First-principles data

r2SCAN with HSE06 band edges run on X1-LSO, carbon incorporated on the oxygen sublattice (C_O), site 4e at 0.29 0.06 0.3 finished: E_ZPL (hole capture, initial charge +1) = 3.42 eV, relaxation energy for hole capture in charge state +1 = 2.85 eV, mean phonon energy Eph for capture of a hole by the +1 charge state = 32 meV, lower limit of the Huang-Rhys parameter for hole capture at q = +1 = 89.4, classical hole capture barrier from the configuration coordinate diagram (initial charge +1) = 0.03 eV